{"compound": "inverse spinel MgGa2O4", "space_group": "Imma", "method": "r²SCAN", "magnetization M [μB per atom]": 0.0}
{"compound": "TiGe2O6", "space_group": "P4_2/mnm", "method": "r2SCANh", "magnetization M [μB per atom]": 0.0}
{"compound": "BaV4O9", "space_group": "P2/c", "method": "r2SCAN+U", "magnetization M [μB per atom]": 0.0}
{"compound": "Cs2Hf(BO3)2", "space_group": "R-3m", "method": "r²SCAN", "magnetization M [μB per atom]": 0.0}
{"compound": "WSb14O24", "space_group": "P1", "method": "HSEsol", "magnetization M [μB per atom]": 0.0}
{"compound": "sulvanite-type Cu3TaS4", "space_group": "P-43m", "method": "r²SCAN", "magnetization M [μB per atom]": 0.0}
{"compound": "Sr2Al6O11", "space_group": "Pnnm", "method": "r²SCAN", "magnetization M [μB per atom]": 0.0}
{"compound": "Na5SbO5", "space_group": "C2", "method": "r²SCAN", "magnetization M [μB per atom]": 0.0}
{"compound": "Nb4GeC2", "space_group": "Cmcm", "method": "r²SCAN", "magnetization M [μB per atom]": 0.0}
{"compound": "half-Heusler ErNiBi", "method": "HSE06", "remark": "4f moments left out", "magnetization M [μB per atom]": 0.0}
{"compound": "NH4CdCl3-type RbSnI3", "method": "HSE06+D3", "magnetization M [μB per atom]": 0.0}
{"compound": "RbGe3As3", "space_group": "Pnma", "method": "r²SCAN", "magnetization M [μB per atom]": 0.0}
{"compound": "Nb2Ru6B", "space_group": "Fm-3m", "method": "r2SCAN+rVV10", "magnetization M [μB per atom]": 0.0}
{"compound": "Pb3CdSe4", "space_group": "R-3m", "method": "r2SCAN+rVV10", "magnetization M [μB per atom]": 0.0}
{"compound": "Cu3Sb", "space_group": "Fm-3m", "method": "r²SCAN", "magnetization M [μB per atom]": 0.0}
{"compound": "La2Pd2O7", "space_group": "Fd-3m", "method": "r²SCAN", "magnetization M [μB per atom]": 0.0}